Simulation summary

compound & case & method & remark & result \\
\hline
CH2C(C)C(C)CH2O(ads) → CH2C(C)C(C)CHO(ads) + H(ads) on the Ru(0001) surface & - & r2SCAN+rVV10//rev-vdW-DF2 & the same calculation in rev-vdW-DF2 missed its lab check & activation energy from the adsorbed reactant 0.90 eV \\
amorphous indium zinc oxide with an atomic In:Zn ratio of 1:2 & O atom (bonded to 3 In; to 3 In and 1 Zn without the defect; 3.13 Å from the defect) at interstitial H (charge +1; as a hydroxyl; nearest metals Zn at 2.4 Å, Zn at 2.6 Å, Zn at 2.6 Å, In at 2.7 Å and Zn at 2.8 Å) & r2SCAN meta-GGA & such values missed their lab check; a learned potential made the glass & ¹⁷O quadrupole coupling C_Q (eQV_zz/h) 3.67 MHz; EFG tensor asymmetry 0.36 \\
amorphous Al2O3 network & reaction Al-O + CH3OH → Al-OCH3 + H-O of one molecule with one Al-O bond, local geometry of one bond selected for a low transition state: length 2.08 Å, Al–O–Al angles involving it 88° and 125°, 5 O nearest neighbours at the attacked Al, 3 Al at the leaving O & PBE0-D3(BJ) on r2SCAN+rVV10 geometries & a learned potential made the glass; the attacked bond doesn't fully break; a higher saddle may lie on the way & calculated band gap Eg at Γ for the transition structure 6.37 eV \\
reaction of the HF2⁻ anion with NbO(OH)2–ONbO(OH)2 (model compound for Nb2O5) that cleaves the Nb–O linkage in water & 3 additional explicit waters, etchant concentration 1 mol/L, via initial coordination of the entering group to the metal & r2SCAN-D4/SMD//B3LYP-D4 & this method missed its lab check; the metal has fewer neighbors than in many solids, so may react far more easily than its film; the metal may hold too few waters; ωB97M-V's barriers on metals are below measured ones; forms with a further bridge, which can be much lower, were left out & activation free energy at 25 °C (largest rise from the reactants or any earlier minimum) 41.4 kJ/mol; log10(k_Eyring/s⁻¹) per bond at 25 °C with 1 mol/L etchant 5.5 \\